Task: estimate the DFT-PBEsol result for the D03 trimanganese silicide(110) surface (7.9 Å film).
Answer: surface energy σ 3.03 J/m^2

Task: estimate the DFT-PBEsol result for the CrCoB(110) surface [Fmmm] (7.1 Å film) (remark: doubtful).
Answer: electronic DOS in a window of about ±0.2 eV centered on the Fermi energy 1.011 states/eV per atom, degree of spin polarisation around EF 7.57 % and largest on-site spin moment 1.509 Bohr magnetons

Q: What does rev-vdW-DF2 give for an ultrathin sheet of NbW4S10 [Cm] (1 layer) (remark: doubtful: it includes the strain energy of another functional's geometry)?
A: The heat of formation is -0.98 eV/atom.

Task: estimate the r²SCAN+SOC result for a neutral Al-on-C antisite in AlNbCN [P3m1] (36-atom cell, from the pure elements).
Answer: formation enthalpy 4.18 eV

Task: estimate the DFT-HSE06 result for the (010) surface of InGaAl3As5 [Cm] (8.1 Å film).
Answer: mean nearest-neighbour (NN) spacing 2.455 Å, separation of the film's two opposite outermost atomic planes 6.841 Å and shortest interatomic distance 2.422 Å

Q: What does DFT-PBEsol give for TiAlMo12 [P2/m]?
A: The volume per atom is 15.2 A^3/atom.

Q: What does DFT-PBEsol give for AuCoS2 [P63/mmc]?
A: The frequency of the lowest Γ-point optical mode (negative values denote imaginary frequencies) is 42.58 cm-1.

Q: What does DFT-PBEsol give for the Ta2W4Mo(010) surface [Cm] (6.7 Å film)?
A: The WF is 4.82 eV.

Q: What does DFT-r2SCAN give for a thin (110)-oriented layer of molybdenum monophosphide (MoP) (about 8 Å thick, with N for the outermost P)?
A: The WF is 3.83 eV.

Q: What does DFT-r2SCAN give for the (010) surface of Ba3Ag2Sn2 [C2/m] (9.9 Å film)?
A: The electronic DOS in a window of about ±0.2 eV centered on the Fermi energy is 0.573 states/eV per atom.

Q: What does DFT-r2SCAN give for the point defect Ga_Nb in trigonal LN (1 in 8)?
A: The substitution energy E_sub is 8.13 eV.

Q: What does DFT-PBEsol give for the YZr4Ru5(101) surface [P4/mmm] (9.6 Å film)?
A: The WF is 3.64 eV.